Q: What does r²SCAN+rVV10 with HSE06 band edges give for Ge2 Se1 Te1 in #160?
A: The p type limit above valence band is -0.79 eV and the n type limit below conduction band is 0.43 eV.